At the r2SCAN+U level, Ni3PtO6 (R3) shows a formation energy per atom of -0.95 eV/atom.

At the r2SCAN level, orthorhombic MgPtGa2 (Cmcm) shows a D(EF) with spin-orbit interaction of 0.31 per eV per atom.

At the r2SCAN level, monoclinic Ba3Sr7In4 (C2/m) shows a number of electrons in occupied 5p states per Ba atom of 6.0, a normalized first moment of the occupied Ba 5p projected density of states about EF of -14.48 eV, a number of electrons in occupied 5s states per In atom of 1.7, a normalized first moment of the occupied In 5s projected density of states about EF of -4.89 eV, a number of electrons in occupied 5p states per In atom of 3.6 and a normalized first moment of the occupied In 5p projected density of states about EF of -0.73 eV.

According to r2SCAN, monoclinic NaPb2IO6 (P21/c) has an elastic constant C46 of -3.5 GPa.